Simulation summary

Formula; Case; Method; Remark; Result
elementary step SiH2I2* → SiHI2* + H* on the Si termination of TaSi2(10-12) at 15.7 nm⁻² F precoverage; periodic surface cell of 1.53 square nanometres; rev-vdW-DF2; "this method missed its lab check on clean surfaces' barriers; the surface itself rearranges; it may split as it lands; the layer has a lower arrangement that the search missed; the layer rearranges into a lower form than its reference; the search may have missed a lower arrangement of the layer; may include a further rebuilding of the surface"; reaction barrier measured from the adsorbed reactant 1.18 eV
bare In0.5Ga0.5As (110) substrate; "Ga atom (in C2H6Ga; bonded to 2 C, and to As of the surface) of reacted GaMe3 (split into C2H6Ga (on As) and CH3 (on Ga)), adsorption density 0.69 nm⁻²"; PBEsol ΔSCF on r2SCAN+rVV10 geometries; "not checked against measurements; the alloy is an ordered stand-in; other products may be lower"; Ga 2p3/2 binding energy shift relative to Ga bonded to 3 C in gas-phase trimethylgallium -1.01 eV